Calculated properties

| compound | space group | system | functional | remark | result |
|---|---|---|---|---|---|
| MoCo2Al | P4/mmm | (110) surface, 9.5 Å film | HSE06 hybrid DFT | - | DOS within ~0.2 eV of EF 0.486 states/eV per atom |
| AuNiLa2Mg4 | Amm2, No. 38 | - | HSE06 hybrid DFT | - | DOS within ~0.2 eV of EF 0.424 states/eV per atom |
| Ni2TiSi2 | P4/nmm, No. 129 | (100)-oriented surface, 7.1 Å film | WC | - | DOS within ~0.2 eV of EF 0.700 states/eV per atom |
| Zr3MoAl2N2 | P3m1 | (11-20) surface, 7.9 Å film | HSE06 hybrid DFT | - | DOS within ~0.2 eV of EF 0.372 states/eV per atom |
| RhIrTa | P63/mmc, No. 194 | - | vdW-DF2 | - | DOS within ~0.2 eV of EF 0.736 states/eV per atom |
| Au3Pd2La2 | C2/m, No. 12 | (001)-oriented surface, 13.4 Å film | HSE06 hybrid DFT | - | DOS within ~0.2 eV of EF 0.410 states/eV per atom |
| TiBaH4 | R-3m, No. 166 | (11-20)-oriented surface, 3.4 Å film | BLYP | - | DOS within ~0.2 eV of EF 0.735 states/eV per atom |
| Al3Ni2CoZr3 | P-62m, No. 189 | (10-10)-oriented surface, 11.7 Å film | DFT (PBEsol) | - | DOS within ~0.2 eV of EF 0.822 states/eV per atom |
| Al2Cu2Ni | - | (010)-oriented slab, about 7 Å thick ({001} on the underlying tetragonal axes) | HSE06 hybrid DFT | doubtful | DOS within ~0.2 eV of EF 0.248 states/eV per atom |
| V2PdS2Se4 | C2/m, No. 12 | 2D sheet, 2 layers | rVV10 | - | DOS within ~0.2 eV of EF 0.287 states/eV per atom |
| RhPd | - | (11-20) film, about 10 Å thick, with Au for the outermost Pd | AM05 | - | DOS within ~0.2 eV of EF 1.636 states/eV per atom |
| Pd5Sn | R32 | (10-10) surface, 8.3 Å film | HSE12s | doubtful | DOS within ~0.2 eV of EF 0.489 states/eV per atom |
| AgAu2Nb | P4/mmm, No. 123 | - | DFT (PBEsol) | - | DOS within ~0.2 eV of EF 0.585 states/eV per atom; average vF 5.926 10⁵ m/s; modulus of rigidity (Hill average) 50.27 GPa; polycrystalline Young's modulus (Hill) 137.0 GPa; elastic stiffness coefficient c11 224.6 GPa; elastic stiffness coefficient c12 122.2 GPa |
| CoCrB | Fmmm, No. 69 | - | DFT-LDA | - | DOS within ~0.2 eV of EF 0.794 states/eV per atom; spin polarization near the Fermi level -6.27 %; largest on-site spin moment 0.895 μB |
| Ga5Rh6Sc | Cmmm, No. 65 | (010)-oriented surface, 19.2 Å film | DFT (PBEsol) | - | DOS within ~0.2 eV of EF 0.337 states/eV per atom |
| CoYb3 | Pnma, No. 62 | (100)-oriented surface, 10.7 Å film | HSE06 hybrid DFT | - | DOS within ~0.2 eV of EF 0.526 states/eV per atom |
| Cu2Ti3 | I4/mmm, No. 139 | - | DFT (PBEsol) | - | DOS within ~0.2 eV of EF 1.077 states/eV per atom |
| Sc4C2SbTe | P-6m2 | (11-20) surface, 8.6 Å film | TM | - | DOS within ~0.2 eV of EF 0.195 states/eV per atom |
| Ru6Mo | C2/m, No. 12 | (001)-oriented surface, 11.9 Å film | MS1 | - | DOS within ~0.2 eV of EF 1.105 states/eV per atom |
| ZnNiHfMg | F-43m, No. 216 | (110)-oriented surface, 11.1 Å film | r2SCAN+rVV10 | - | DOS within ~0.2 eV of EF 0.521 states/eV per atom |
| PtLa2Ba | R-3m, No. 166 | (11-20)-oriented surface, 8.4 Å film | optB88-vdW | - | DOS within ~0.2 eV of EF 1.591 states/eV per atom |
| Ta2WMo2 | Fmm2 | - | DFT (PBEsol) | - | DOS within ~0.2 eV of EF 0.551 states/eV per atom; modulus of rigidity (Hill average) 99.05 GPa; polycrystalline Young's modulus (Hill) 263.6 GPa; Poisson's ratio from the Hill-averaged bulk and shear moduli 0.330; longitudinal sound speed in the polycrystalline material 5.086 km s⁻¹; aggregate shear-wave velocity VS 2.560 km s⁻¹ |
| Ir3Co | P-6m2 | (11-20) surface, 8.1 Å film | r2SCAN meta-GGA | - | DOS within ~0.2 eV of EF 1.073 states/eV per atom; spin polarization near the Fermi level -4.36 %; largest on-site spin moment 2.234 μB |
| In3Tm | Pm-3m, No. 221 | - | PBEsol+U | - | DOS within ~0.2 eV of EF 0.374 states/eV per atom; average vF 9.422 10⁵ m/s; spin polarization near the Fermi level 0.44 %; largest on-site spin moment 1.053 μB |
| Ni4Sr2GeSi | P-3m1, No. 164 | (10-10)-oriented surface, 7.0 Å film | GAM | - | DOS within ~0.2 eV of EF 0.791 states/eV per atom |
| ZnCu2Au | - | (110)-oriented slab, about 9 Å thick ({101} on the underlying tetragonal axes) | r2SCAN meta-GGA | doubtful | DOS within ~0.2 eV of EF 0.299 states/eV per atom |
| NaCl-type yttrium monosulphide | - | - | HSE06 hybrid DFT | - | DOS within ~0.2 eV of EF 0.406 states/eV per atom; average vF 9.687 10⁵ m/s |
| InPtMg | - | (100)-oriented slab, about 14 Å thick | DFT (PBEsol) | - | DOS within ~0.2 eV of EF 0.278 states/eV per atom |
| Ni2CoMo | - | (001)-oriented slab, about 8 Å thick ({0001} on the underlying hexagonal axes) | DFT-LDA | - | DOS within ~0.2 eV of EF 0.838 states/eV per atom |
| HfSeTe | Cm, No. 8 | 2D sheet, 2 layers | rVV10 | - | DOS within ~0.2 eV of EF 0.191 states/eV per atom |
| Ni5Pd4Fe4 | - | (100)-oriented slab, about 9 Å thick (on the ordered crystal's own axes), with Co for the outermost Fe | r2SCAN meta-GGA | - | DOS within ~0.2 eV of EF 0.603 states/eV per atom; spin polarization near the Fermi level -61.31 %; largest on-site spin moment 3.415 μB |
| 1T-PdSe2 | P-3m1 | (11-20) surface, 3.8 Å film | DFT (PBEsol) | - | DOS within ~0.2 eV of EF 0.432 states/eV per atom |